DFT results

gaseous LaCl2(OSiMe3)⁺, doublet, cation of: dichloro(trimethylsiloxo)lanthanum by ωB97X-D3(BJ) -> shortest La-Cl distance (center to ligand) 2.552 Å, longest La-Cl distance (center to ligand) 2.575 Å, La-O distance 2.247 Å, Cl-La-Cl angle 109 degrees, smallest Cl-La-O angle 93 degrees, largest Cl-La-O angle 99 degrees